{"compound": "Bi2Te3", "system": "2D slab", "method": "HSE06", "calculated smallest direct gap [eV]": 1.821}
{"compound": "InS", "system": "sheet, two layers, parallel, S over S", "method": "PBEsol+D3", "calculated smallest direct gap [eV]": 1.464}
{"compound": "InGaS2", "system": "sheet", "method": "HSE06", "calculated smallest direct gap [eV]": 3.078}
{"compound": "InTe", "system": "2D slab", "method": "PBE+D3(BJ)", "calculated smallest direct gap [eV]": 1.716}
{"compound": "Sb2Se2Te", "system": "2D slab", "method": "PBE+D3", "calculated smallest direct gap [eV]": 1.003}
{"compound": "MoSeTe", "system": "2D slab, 180°-twisted bilayer, Se-on-Te stacking", "method": "GLLB-SC", "calculated smallest direct gap [eV]": 1.051}
{"compound": "Si3H", "system": "2D slab, bilayer, 180° twist, H above a hollow site", "method": "LDA", "calculated smallest direct gap [eV]": 1.248}